DFT results

LuAlBr2Cl4 [P1]; rVV10; energy of formation: -1.95 eV per atom
rhombohedral ordered Ga0.6Al0.4P0.4As0.6 [R3m]; HSE06 (remark: doubtful: it includes the strain energy of another functional's geometry); energy of formation: -0.56 eV per atom
Sc4P3Se [I4/mmm]; LAK; energy of formation: -1.67 eV per atom
monoclinic LuScSi2O7 [C2]; PBEsol; energy of formation: -3.29 eV per atom
hexagonal YCuAs [P63/mmc]; r2SCAN; energy of formation: -1.02 eV per atom
wurtzite HgS [P63mc]; r²SCAN+D3(BJ) (remark: doubtful); energy of formation: -0.23 eV per atom [expt.: HgS (phase not stated): formation enthalpy = -58.2 kJ/mol (298 K)]
CaLa2Se3 [P-3m1]; PET-OMat-S (machine-learned potential); energy of formation: -1.99 eV per atom
monoclinic W2ReS5Te [Cm]; r²SCAN+D3(BJ); energy of formation: -0.67 eV per atom
Cu2HgSnSeTe3 [Cm]; HSE06; energy of formation: -0.30 eV per atom
Ti2WZn [Fm-3m]; LDA; energy of formation: -0.11 eV per atom
tetragonal SrMgAgSn2 [I-4m2]; HSE06 (remark: doubtful: it includes the strain energy of another functional's geometry); energy of formation: -0.45 eV per atom
hexagonal Ti3Pt2NiGa3 [P-62m]; rev-vdW-DF2 (remark: doubtful: it includes the strain energy of another functional's geometry); energy of formation: -0.75 eV per atom